Formula & Symmetry & Case & Functional & Remark & Lattice thermal conductivity (T = 300 K, boundary mean free path Λ$_b$ = 20 nm) [W m⁻¹ K⁻¹] & Lattice thermal conductivity (T = 300 K, boundary mean free path Λ$_b$ = 100 nm) [W m⁻¹ K⁻¹] & Lattice thermal conductivity (T = 300 K, boundary mean free path Λ$_b$ = 1000 nm) [W m⁻¹ K⁻¹] \\
\hline
C & Fd-3m & Sc on C's site, charge +1, no free-carrier scattering, 1e20 defects/cm³ & r2SCAN + T-matrix and Boltzmann transport & this method missed its lab check on dopants that give free carriers; rough, as its electronic state depends on the k-points & 58.1 & 142 & 251 \\